With DFT (LDA), we obtain for AlInGa2S6 [R3] (under uniaxial strain of -1.5% in the [11-20] direction) an E_strain of 1.481 meV per atom and a uniaxial stress (tension positive) of -1.664 GPa. Calculations on 2H-SiC [P63mc] (-1.5% uniaxial strain along [11-20]) with GFN1-xTB (tight binding) yield an E_strain of 2.850 meV per atom and a uniaxial stress (tension positive) of -5.384 GPa. Calculations on gold monobromide (AuBr) [P42/ncm] (-1.6% (001) biaxial strain) with SevenNet-0+D3(BJ) (machine-learned potential) yield an E_strain of 1.771 meV per atom and a direction-averaged in-plane stress σip (positive for tension) of -0.696 GPa. Calculations on ordered PtIn1.5Al0.5 [Cmmm] (-3% (001) biaxial strain) with PET-MAD-S 1.6 (machine-learned potential) yield an E_strain of 15.23 meV per atom and a direction-averaged in-plane stress σip (positive for tension) of -4.350 GPa.